First-principles data

Task: estimate the transition-state theory on r2SCAN+rVV10 result for the etch step (*O)3SiF + HF(g) → (*O)2SiF2 + *OH (HF breaking the Si-O back bond; biaxially strained by -4%) on α-cristobalite SiO2(101) with 4.9 single silanols per nm² (1.50 nm² cell) (remark: this method missed its lab check on barriers).
Answer: log10 of the reaction rate per free site in s⁻¹ from the gas phase at 1 Torr and 250 °C -6.3, log10 of the reaction rate per free site in s⁻¹ from the gas phase at 1 Torr and 600 °C -2.7, log10 of the rate constant in s⁻¹ for reaction from the adsorbed state at 25 °C -14.0, log10 of the rate constant in s⁻¹ for reaction from the adsorbed state at 250 °C -2.7 and log10 of the rate constant in s⁻¹ for reaction from the adsorbed state at 600 °C 3.3

Q: What does transition-state theory on HSE06-D3(BJ)//r2SCAN+rVV10 give for the reaction Si3H8(g) → SiH(SiH3)2* + H* (dissociative adsorption) at the two atoms of one dimer (bare Ge and bare Ge) on otherwise Cl-saturated Ge(001)(2×1) (2.56 nm² surface cell) (remark: r2SCAN+rVV10 missed its lab check on barriers)?
A: The log10 of the reaction rate per free site in s⁻¹ from the gas at 1 Torr and 300 °C is 4.4, the log10 of the reaction rate per free site in s⁻¹ from the gas at 1 Torr and 400 °C is 3.8, the log10 of the reaction rate per free site in s⁻¹ from the gas at 1 Torr and 500 °C is 3.4, the log10 of the rate constant in s⁻¹ from the adsorbed state at 300 °C is 7.9, the log10 of the rate constant in s⁻¹ from the adsorbed state at 400 °C is 8.6 and the log10 of the rate constant in s⁻¹ from the adsorbed state at 500 °C is 9.2.